Calculations on CsLiF2 (C2/c) with DFT (r2SCAN) yield a nuclear quadrupole resonance (NQR) frequency of lithium-7 of 0.050 MHz and a ⁷Li quadrupolar coupling constant of 0.099 MHz.